Calculated properties

When an O atom (bonded to 1 In and 2 Ga; 2.75 Å from the defect) at interstitial H (charge -1; as a hydroxyl; nearest metals Ga at 2.5 Å, Ga at 2.6 Å, In at 2.9 Å, In at 3.1 Å and Ga at 3.3 Å) in amorphous ternary oxide containing indium and gallium in a mole ratio of 1 to 2 is calculated with DFT (r2SCAN) (remark: such values missed their lab check; a learned potential made the glass; it may ionize in a larger cell; metals trap two of the electrons, and in HSE06 such forms are almost never as stable as charge +1), the electric quadrupole coupling constant C_Q of the O-17 nucleus is 5.60 MHz and the quadrupole asymmetry parameter η is 0.69.